We ran DFT-r2SCAN on F occupying the oxygen site in a-InGaZnO4 (O site with Ga–O = 1.89 Å, Zn–O = 2.02 Å and In–O = 2.18 Å before defect formation) (remark: a learned potential made the glass; not checked against measurements; one site in one model; in a larger cell the conduction band may take its electrons) and found that its transition level ε(-1/+1) measured down from the CBM is -1.49 eV.